Computed values

| crystal | case | theory | distance from the K atom to its nearest neighbour, Si (charge +1) [Å] | displacement of the K atom from the lattice site (charge +1) [Å] | distance from the K atom to its nearest neighbour, Si (charge 0) [Å] | displacement of the K atom from the lattice site (charge 0) [Å] |
|---|---|---|---|---|---|---|
| beta-SiC | K replacing C (K_C) | HSE06 hybrid DFT | 2.64 | 0.02 | 2.67 | 0.04 |